Calculated properties

At the CCSD(T)//ωB97X-D3(BJ) level, gas-phase ligand exchange between RuH3(O)F and SiH4 to form RuH4(O) and SiH3F (remark: not checked against measurements; a species has a lower, rearranged form; its basis overbinds saddles with such heavy atoms, so the barrier is probably too low) shows a Δ‡H at 298 K (singlet PES, referenced to separated reactants) of -0.3 kJ/mol.